First-principles data

compound	space group	system	method	remark	result
CH₃C(O)CHC(CH₂)O* → CH₃C(O)CHCCH₂* + O* elementary reaction on Si-terminated IrSi ((011) facet, axes b < a < c) with an Si precoverage of 15.3 per nm²	-	1.57 nm² surface supercell	optB88-vdW//rev-vdW-DF2	not checked against measurements; the surface itself rearranges; an adsorbed state may be short-lived; the layer is metastable	reaction energy (each species adsorbed separately) -1.15 eV
orthorhombic scandium monosilicide	Cmcm, orthorhombic	antisite mixing between the sublattices, direction-averaged, atomic motion neglected, long-range order 0.75, ordered limit 1, random limit 0	r2SCAN + Kubo-Greenwood on PBEsol geometries	not checked against measurements; the lattice partly rebuilt itself on relaxing; a cell changed shape, which a film might not allow; not fully relaxed	residual resistivity 202 μΩ cm
the reaction Si3H8* → SiH3SiH2SiH2* + H* on Si-terminated NiSi2(111) precovered with 15.6 Si per nm²	-	1.15 nm² cell	r2SCAN+rVV10//rev-vdW-DF2	the same calculation in rev-vdW-DF2 missed its lab check on clean surfaces' barriers	activation barrier from the adsorbed reactant 0.77 eV; energy of the transition state relative to the gas-phase reactant 0.32 eV; energy of the transition state less that on the clean surface, both relative to the gas 0.13 eV
hexagonal niobium diboride	P6/mmm, hexagonal	Ptᵢ	RPBE on r2SCAN geometries	not checked against measurements; it pushes an atom of B off its site	solution energy (against bulk Pt) 6.47 eV